Al on Nb's site in amorphous Ni60Nb40, mean over sites
functional: RPBE on r2SCAN geometries
remark: the same calculation in r2SCAN missed its lab check; a learned potential made the glass; only 2 sites gave a value; sites were chosen for an easy hop of the host's atom
activation energy of the vacancy hop relative to Nb's own (barrier difference less binding): -0.33 eV

substitutional W on the Nb site in amorphous Ni60Nb40, site-averaged
functional: PBEsol on r2SCAN geometries
remark: the same calculation in r2SCAN missed its lab check; a learned potential made the glass; only 2 sites gave a value; sites were chosen for an easy hop of the host's atom
activation energy of the vacancy hop relative to Nb's own (barrier difference less binding): 0.55 eV